{"compound": "Si0.5Ge0.5(100)-(2×1), with one H on each dimer atom versus amorphous SiO2 with 4.1 OH per nm²", "system": "initial uptake of Ge2H6 with no inhibitor, precursor at 10 Pa", "method": "transition-state theory on HSE06-D3(BJ)//r2SCAN+rVV10 (no better than guessing on published processes)", "remark": "r2SCAN+rVV10 missed its lab check on sticking probabilities; first steps on ideal surfaces, not a film's selectivity; one patch of a glass that a learned potential made; the slab has a lower form; this approach missed its lab check on selectivity", "log10 of the uptake rate on H-terminated SiGe over that on SiO2 (400 °C)": -1.0, "log10 of the uptake rate on H-terminated SiGe over that on SiO2 (500 °C)": -0.8, "log10 of the uptake rate on H-terminated SiGe over that on SiO2 (600 °C)": -0.6}